{"formula": "Si: the Si(001) surface with 1 Ge, 1 P and 3 H added, structure 790b6d", "xc": "r²SCAN", "energy from the start [eV]": -0.45}
{"formula": "HfO2: monoclinic HfO2 with 2 Al and 2 H added, and 2 Hf and 1 O removed, in charge state +2, structure a21dd0", "xc": "PBEsol", "energy from the start [eV]": 0.27}